First-principles data

Ge→As substitution at the NiGe(212)/Ge(001) junction interface, 1.55×10¹⁴ per cm²
functional: DFT (r2SCAN)
remark: the Fermi level reaches a band edge; an idealized interface; this method failed its lab check
electron Schottky barrier height: 0.25 eV
p-type Schottky barrier height: 0.11 eV

Pb/GaN(0001) metal-semiconductor junction
functional: r2SCAN with HSE06 band edges
remark: this method failed its lab check
electron barrier height: 0.80 eV
hole barrier height: 2.35 eV
measured: Pb on GaN: Schottky barrier for electrons = 0.73 eV ((0001) face, laterally homogeneous, extrapolated to n=1, I/V)

amorphous Nd0.7Al0.3O1.5 on 4H-SiC
functional: r2SCAN with hybrid band edges
remark: a learned potential made the glass; this method failed a lab check: barrier for electrons; 4f levels left out
conduction band offset (CBO, Nd0.7Al0.3O1.5 relative to 4H-SiC): 0.657 eV

CuTe/AlGaN2(0001) metal-semiconductor junction
functional: r2SCAN with HSE06 band edges
remark: this method failed its lab check
electron barrier height: 1.17 eV
hole barrier height: 3.02 eV

ZrB2/diamond(110) metal-semiconductor junction
functional: r2SCAN with HSE06 band edges
remark: this method failed its lab check
electron barrier height: 4.18 eV
hole barrier height: 1.12 eV

tetragonal ZrAl3(001)/β-ThCl4(001) Schottky contact
functional: r2SCAN+rVV10 with HSE06 band edges
remark: this method failed a lab check: a barrier's change between two metals on one substrate
electron barrier height: 0.66 eV
hole barrier height: 4.41 eV

Zr3In/CdZnTe2(110) metal-semiconductor junction
functional: r2SCAN with HSE06 band edges
remark: this method failed its lab check
electron barrier height: 0.34 eV
hole barrier height: 1.14 eV

monoclinic CuAl(001)/trigonal CaMg2As2(0001) Schottky contact
functional: r2SCAN+rVV10 with HSE06 band edges
remark: this method failed a lab check: a barrier's change between two metals on one substrate
electron barrier height: 1.02 eV
hole barrier height: 0.82 eV

fluorite-type NiSi2(111)/cubic Xe(111) Schottky contact
functional: r2SCAN+rVV10 with HSE06 band edges
remark: this method failed a lab check: a barrier's change between two metals on one substrate
electron barrier height: 3.36 eV
hole barrier height: 3.61 eV

Fd-3m TiW(110) [bcc (110)] on F-43m ScAuSn(110)
functional: r2SCAN+rVV10 with HSE06 band edges
remark: this method failed a lab check: a barrier's change between two metals on one substrate
electron barrier height: 0.23 eV
hole barrier height: -0.08 eV

cubic YSb(100)/orthorhombic GeSe(100) Schottky contact
functional: r2SCAN+rVV10 with HSE06 band edges
remark: this method failed a lab check: a barrier's change between two metals on one substrate
electron barrier height: 0.82 eV
hole barrier height: 0.52 eV

R32 Ni3Se2(01-12) on R-3c AlF3(10-14)
functional: r2SCAN+rVV10 with HSE06 band edges
remark: this method failed a lab check: a barrier's change between two metals on one substrate
electron barrier height: 3.50 eV
hole barrier height: 7.25 eV

TiSb/O-terminated diamond(111) metal-semiconductor junction
functional: r2SCAN with HSE06 band edges
remark: this method failed its lab check
electron barrier height: 3.17 eV
hole barrier height: 2.13 eV

cubic TiN(100)/rhombohedral CaPdF6(01-12) Schottky contact
functional: r2SCAN+rVV10 with HSE06 band edges
remark: this method failed a lab check: a barrier's change between two metals on one substrate
electron barrier height: 0.66 eV
hole barrier height: 3.77 eV

CsCl-type SmRh(110)/orthorhombic MoO3(100) Schottky contact
functional: r2SCAN+rVV10 with HSE06 band edges
remark: this method failed a lab check: a barrier's change between two metals on one substrate; 4f levels left out
electron barrier height: 0.19 eV
hole barrier height: 3.02 eV

amorphous Y0.8Zr0.2O1.6 on 4H-SiC
functional: r2SCAN with hybrid band edges
remark: a learned potential made the glass; this method failed a lab check: barrier for electrons
conduction band offset (CBO, Y0.8Zr0.2O1.6 relative to 4H-SiC): -0.248 eV

PdTe2 on ZnO(10-10)
functional: r2SCAN with HSE06 band edges
remark: this method failed its lab check
electron barrier height: 0.83 eV
hole barrier height: 1.67 eV

amorphous Hf0.6Sc0.4O1.8 on 4H-SiC
functional: r2SCAN with hybrid band edges
remark: a learned potential made the glass; this method failed a lab check: barrier for electrons
conduction band offset (CBO, Hf0.6Sc0.4O1.8 relative to 4H-SiC): 0.652 eV

MgF2(110) covered by Zn(0001)
functional: r2SCAN+rVV10 with HSE06 band edges
electron barrier height: 2.40 eV

Ta(110) on BeO(11−20) (wurtzite structure)
functional: r2SCAN+rVV10 with HSE06 band edges
electron barrier height: 4.63 eV

R-3m Sb(0001) on R-3m NaScO2(10-14)
functional: r2SCAN+rVV10 with HSE06 band edges
remark: this method failed a lab check: a barrier's change between two metals on one substrate
electron barrier height: 3.88 eV
hole barrier height: 1.91 eV

Au5Sn/H-terminated diamond(110) metal-semiconductor junction
functional: r2SCAN with HSE06 band edges
remark: this method failed its lab check
electron barrier height: 4.92 eV
hole barrier height: 0.38 eV

cubic LaPd3(111)/rhombohedral CaPtF6(01-12) Schottky contact
functional: r2SCAN+rVV10 with HSE06 band edges
remark: this method failed a lab check: a barrier's change between two metals on one substrate
electron barrier height: 1.06 eV
hole barrier height: 3.59 eV

tetragonal MnAl(001)/cubic MgAl2O4(100) Schottky contact
functional: r2SCAN+rVV10 with HSE06 band edges
remark: this method failed a lab check: a barrier's change between two metals on one substrate
electron barrier height: 2.59 eV
hole barrier height: 4.68 eV

Er/AlN(000-1) metal-semiconductor junction
functional: r2SCAN with HSE06 band edges
remark: this method failed its lab check; 4f levels left out
electron barrier height: 2.03 eV
hole barrier height: 3.57 eV

Ni5Ga3/Si(110) metal-semiconductor junction
functional: r2SCAN with HSE06 band edges
remark: this method failed its lab check
electron barrier height: 0.55 eV
hole barrier height: 0.57 eV

Ti-site Co at the interface of TiSi2(010) (C54 structure) with silicon (001), 1.35×10¹⁴ per cm²
functional: hybrid DFT (HSE06)
remark: another sort of site lies lower; an idealized interface; the same calculation in r2SCAN failed its lab check
electron Schottky barrier height: 0.53 eV
p-type Schottky barrier height: 0.62 eV

Cr3Si/AlGaN2(000-1) metal-semiconductor junction
functional: r2SCAN with HSE06 band edges
remark: this method failed its lab check
electron barrier height: 1.56 eV
hole barrier height: 2.63 eV

YIr/AlGaN2(10-10) metal-semiconductor junction
functional: r2SCAN with HSE06 band edges
remark: this method failed its lab check
electron barrier height: 1.93 eV
hole barrier height: 2.26 eV

VIr/diamond(110) metal-semiconductor junction
functional: r2SCAN with HSE06 band edges
remark: this method failed its lab check
electron barrier height: 4.21 eV
hole barrier height: 1.09 eV

GaN(10−10) covered by Sn(100)
functional: r2SCAN+rVV10 with HSE06 band edges
electron barrier height: 0.96 eV

YF3(010) covered by V(110)
functional: r2SCAN+rVV10 with HSE06 band edges
electron barrier height: 3.29 eV